{"formula": "4H-SiC", "case": "tantalum interstitial, 4H polytype, charge 0, spin 1/2, about C3v symmetry, nucleus: C with 4 Si at 1.86 to 1.88 Å, 3.72 Å from the atom with the most spin, mean of 3 alike", "xc": "r²SCAN on HSE06 geometries", "remark": "in a test radical the isotropic part was over 25% off the all-electron value", "isotropic ¹³C hyperfine coupling constant [MHz]": 10.4, "¹³C anisotropic hyperfine parameter b (A∥ = a + 2b) [MHz]": 0.57}